DFT results

r²SCAN+rVV10 run on Cl/Rh(111) with 1.3 Cl atoms nm⁻² adsorbed on the originally clean surface, 0.75 nm² supercell (remark: from a provisional projection; its electronic state is in doubt; r2SCAN+rVV10's magnetism here may be an artefact) finished: mean ICOHP of the intact back bonds to Rh before the modification (surface Rh bonded to 1 Cl of the added atoms) = -1.27 eV, mean ICOHP of the intact back bonds to Rh after the modification (surface Rh bonded to 1 Cl of the added atoms) = -1.18 eV